Computed values

compound; symmetry; case; method; remark; result; expt.
TaSiC2; #156; Nb substitutional on Ta (site 1 of 4), site fraction 1/12; DFT (PBEsol); -; "unit cell dimension a 3.202 Å; c-axis lattice parameter 21.86 Å; mean distance between the dopant and its 4 nearest neighbours 2.078 Å; relative change in volume per atom -0.011 %"; -
ScSb3SeTe5; -; freestanding sheet; DFT (PBEsol); -; "unit cell dimension a 4.090 Å; lattice parameter b 7.374 Å; average nearest-neighbor distance ⟨dNN⟩ 2.856 Å; vertical distance between the top and bottom atoms 7.404 Å; mean bond length at the Se site for 3-fold coordination 2.781 Å"; -
Mo5Se7Te3; #8; -; PBE+D3(BJ); -; "unit cell dimension a 28.28 Å; lattice parameter b 3.346 Å; c-axis lattice parameter 6.794 Å; calculated density 7.450 g/cm³; average nearest-neighbor distance ⟨dNN⟩ 2.562 Å; lattice angle β of the conventional cell 101.1 degrees"; -
Ga3Ta2; #83; -; DFT (PBEsol); -; "unit cell dimension a 6.309 Å; c-axis lattice parameter 3.983 Å; calculated density 11.96 g/cm³; average nearest-neighbor distance ⟨dNN⟩ 2.630 Å; minimum interatomic distance 2.602 Å"; -
GeSi3O8; #71; Ga substitutional on Si (site 1 of 2), site fraction 1/9; r2SCAN meta-GGA; -; "unit cell dimension a 5.504 Å; lattice parameter b 6.039 Å; c-axis lattice parameter 6.039 Å; mean distance between the dopant and its 6 nearest neighbours 1.919 Å; relative change in volume per atom 2.319 %"; -
Bi2Sb2S3Te3; -; freestanding sheet; DFT (PBE); -; "unit cell dimension a 4.183 Å; lattice parameter b 7.278 Å; vertical distance between the top and bottom atoms 7.323 Å"; -
Hf2PtCu; -; (110) film, about 9 Å thick; DFT (PBE); -; "unit cell dimension a 4.680 Å; lattice parameter b 6.494 Å; average nearest-neighbor distance ⟨dNN⟩ 2.736 Å; vertical distance between the top and bottom atoms 7.086 Å"; -
GaIn3P4; #38; Se substitutional on P (next to 2 Ga and 2 In), 25% Se substitution; r2SCAN meta-GGA; -; "unit cell dimension a 4.223 Å; lattice parameter b 8.241 Å; c-axis lattice parameter 11.96 Å; mean distance between the dopant and its 4 nearest neighbours 2.665 Å; relative change in volume per atom 6.906 %"; -
alpha-iron; -; -; DFT (PBEsol); -; unit cell dimension a 2.789 Å; a = 2.86 Å (bcc, 298 K)
rutile vanadium dioxide; -; -; r2SCAN meta-GGA; -; "unit cell dimension a 4.544 Å; c-axis lattice parameter 2.837 Å; calculated density 4.702 g/cm³; average nearest-neighbor distance ⟨dNN⟩ 1.914 Å; minimum interatomic distance 1.914 Å"; a = 4.54 Å (rutile, X-ray diffraction), density = 4.65 g/cm³ (tetragonal, theoretical density)
SrCdF4; R-3m; -; DFT (PBEsol); -; "unit cell dimension a 3.952 Å; c-axis lattice parameter 19.22 Å; calculated density 5.288 g/cm³; average nearest-neighbor distance ⟨dNN⟩ 2.363 Å; minimum interatomic distance 2.317 Å"; -
Sn2AsBr; #31; -; rev-vdW-DF2; -; "unit cell dimension a 4.180 Å; lattice parameter b 11.51 Å; c-axis lattice parameter 4.887 Å; calculated density 5.538 g/cm³; average nearest-neighbor distance ⟨dNN⟩ 2.786 Å; average interlayer spacing 11.51 Å"; -
NiSb2O4; #135; -; DFT (PBEsol); not the ground state; "unit cell dimension a 8.235 Å; c-axis lattice parameter 5.993 Å"; a = 8.37, c = 5.92 Å (PbPb2O4 type)
Mo3WS4Se4; #6; -; PBE+D3(BJ); -; "unit cell dimension a 5.557 Å; lattice parameter b 3.213 Å; c-axis lattice parameter 12.50 Å"; -
zirconium silicon sulfide; #129; Se substitutional on S, site fraction 1/8; r2SCAN meta-GGA; -; "unit cell dimension a 3.556 Å; c-axis lattice parameter 8.213 Å; mean distance between the dopant and its 5 nearest neighbours 2.760 Å; relative change in volume per atom 1.191 %"; -
YAl5N6; P3m1; Ge substituting for Al (site 2 of 5), 1 in 15; DFT (PBEsol); -; "unit cell dimension a 3.193 Å; c-axis lattice parameter 15.79 Å; mean distance between the dopant and its 4 nearest neighbours 1.895 Å; relative change in volume per atom 0.844 %"; -